Computed values

Q: What does RPBE on rescaled r2SCAN geometries give for a free-standing 0.76 nm thick (110) film of Cu (copper) [No. 225] (thickness: 6 atomic layers, top-side adsorbate: ordered Cl at 5.5 atoms/nm², temperature: 300 K, transport direction: [001]) (remark: not checked against measurements)?
A: The ballistic conductance per unit width at E − E_F = -0.2 eV is 6.77 G₀/nm, the ballistic conductance per unit width at E − E_F = -0.1 eV is 7.10 G₀/nm, the ballistic conductance per unit width at E − E_F = +0.1 eV is 8.24 G₀/nm and the ballistic conductance per unit width at E − E_F = +0.2 eV is 8.06 G₀/nm.

Task: estimate the r2SCAN + Boltzmann transport with a constant relaxation time result for SrNiGe [Pnma] (r2SCAN structure, axes b < a < c) (remark: this method missed its lab check on Hall coefficients for a constant mean free path; so anisotropic that a polycrystal's value can lie far from the mean).
Answer: ordinary R_H at 295 K (H ∥ a, low-field limit, negative if electron-like) -0.741 ×10⁻¹⁰ m³/C, ordinary R_H at 295 K (H ∥ b, low-field limit, negative if electron-like) -1.59 ×10⁻¹⁰ m³/C, ordinary part of the weak-field Hall coefficient at 295 K for H//c (R_H < 0 if electron-like) -3.66 ×10⁻¹⁰ m³/C and direction-averaged initial slope dρ_H/dB of the ordinary Hall resistivity at 295 K (negative if electron-like) -2.00 ×10⁻¹⁰ m³/C

Q: What does B3LYP-D4/C-PCM give for the second transition state in the aqueous cleavage of the Si-C bond of Si(OH)3-C(SiH3)3 (a cluster model of SiC or SiCO) by acid hydrolysis with H3O⁺ (3 further explicit waters, etchant at 1 mol/L, associative path; at this point: Si-C breaks and 3 H transfers)?
A: The length of the Si–C bond to the leaving group is 2.926 Å and the magnitude of the imaginary frequency ν‡ is 97 cm⁻¹.

Task: estimate the r²SCAN result for interstitial Ru in monoclinic HfO2 [P21/c] (charge 0) (remark: such values missed their lab check).
Answer: initial-state ΔBE(O 1s) vs. defect-free crystal (single atom at r = 4.1 Å from defect center) 0.17 eV

Task: estimate the PBE0-D3(BJ)//ωB97X-D3(BJ) result for the gas-phase dissociative electron attachment e⁻ + iPrNH2 → (CH3)2CNH2 + H⁻ (parent molecule: isopropylamine) (remark: not checked against measurements).
Answer: minimum energy thermochemically required for the reaction at 0 K 3.02 eV

Task: estimate the r2SCAN+rVV10 result for polar orthorhombic (Pca21) ZrO2 with Ti on 12.5% of the cation sites (stress-free, one quasi-random Zr28Ti4O64 cell, single domain, axis 1 the long one and 3 along the polarization as counted from fluorite).
Answer: clamped-ion piezoelectric stress constant e33 0.67 C m⁻², relaxed-ion minus clamped-ion piezoelectric constant e33 -3.51 C m⁻² and clamped-ion elastic stiffness constant c33 429 GPa

Task: estimate the rev-vdW-DF2 result for the reaction Mo(NH2)Br* → MoBr* + NH2* on Mo/N-terminated β-Mo2N(001) (remark: the program warned about an electronic state).
Answer: Mo-N bond length in the transition state (breaking bond) 2.84 Å, ν_imag of the transition state (magnitude, slab frozen) 168 cm⁻¹, net Bader charge on the adsorbate in the activated complex -0.69 e and zero-point energy correction to the forward activation energy -0.03 eV

Q: What does r²SCAN give for substitutional phosphorus (P_Ir) in fcc iridium (remark: the same calculation in PBEsol missed its lab check)?
A: The V_rel is 0.0 Å³, the dE_f/dε for biaxial strain in the (111) plane, tension positive is -1 meV/%, the rate of change of the formation energy with uniaxial-stress tensile strain along [100], lowest value over orientations is -31 meV/% and the rate of change of the formation energy with uniaxial-stress tensile strain along [100], highest value over orientations is 15 meV/%.

Q: What does PBE0-D3(BJ) give for gaseous Ta(NtBu)(OH)3?
A: The interatomic distance between the central tantalum atom and the nitrogen atom of the ligand is 1.760 Å, the interatomic distance between the central tantalum atom and the oxygen atom of the ligand is 1.909 Å, the intrinsic atomic orbital charge on the central Ta is 1.65 e and the q(Ta) of the central atom from Bader analysis is 2.77 e.

Q: What does HSE06 give for one absorbed water molecule (undissociated or split into a hydroxyl pair) in an amorphous oxide with cation ratio In:Ga:Zn = 2:1:1 (at a site beside a void where it rests at charge 0 as two hydroxyls, with O bonded to In at 2.15 Å, In at 2.18 Å, In at 2.45 Å, and O bonded to Zn at 1.95 Å, In at 2.11 Å, Fermi level at the conduction band minimum, against water vapour) (remark: a learned potential made the glass; not checked against measurements, and a related check on crystals missed; without dispersion; one site in one model)?
A: The formation energy in charge state 0 is -0.64 eV.

Task: estimate the r2SCAN+rVV10//rev-vdW-DF2 result for the reaction CH2CH* + O* → C2H2* + OH* on Mo(321) (remark: not checked against measurements).
Answer: energy of reaction with all species adsorbed separately -0.17 eV

Task: estimate the a collision-limit estimate on PBE0-D3(BJ) with Lindemann falloff result for the gas-phase reaction TaH3Cp2 → TaH3Cp + Cp (remark: not checked against measurements).
Answer: decadic logarithm of the maximum rate coefficient in s⁻¹ at 300 °C in 100 Pa of N2 -20.0

Q: What does r2SCAN-D4//PBE0-D3(BJ) give for the gas-phase reaction As(NEt2)3 + NH3 → As(NH2)(NEt2)2 + HNEt2 (remark: not checked against measurements)?
A: The ΔH(298 K) of reaction is 1.4 kJ mol⁻¹.

Task: estimate the RPBE//rev-vdW-DF2 result for splitting of chemisorbed TaHBr4 into adsorbed TaBr4 and a hydrogen adatom on Al-terminated Al3Ta(110).
Answer: E_TS − E_IS, with the adsorbed reactant as initial state 0.61 eV

Q: What does r2SCAN+rVV10//rev-vdW-DF2 give for cyclo[CH(CH2CH3)CH2CH2CH2CH2CH2] adsorbed on Ru(10-11) (remark: the same calculation in rev-vdW-DF2 missed its lab check on binding energies)?
A: The Gibbs adsorption energy within the harmonic approximation at 200 °C and 10 Pa is -0.01 eV, the Gibbs adsorption energy within the harmonic approximation at 300 °C and 10 Pa is 0.25 eV and the Gibbs adsorption energy within the harmonic approximation at 400 °C and 10 Pa is 0.50 eV.

Q: What does transition-state theory on rev-vdW-DF2//r2SCAN+rVV10 give for dicarbonyl(methylcyclopentadienyl)(nitrosyl)molybdenum adsorbed on a full inhibitor layer of aniline (bound by aniline + OH* → C6H6N* + H2O; 4.5 per nm²) on amorphous Al2O3 with 7.2 OH per nm² (1.11 nm² cell) (remark: not checked against measurements; one patch of a glass that a learned potential made; the slab has a lower form; with estimated vibrations)?
A: The base-10 logarithm of the rate constant for desorption of the intact molecule in s⁻¹ at 150 °C is 12.9.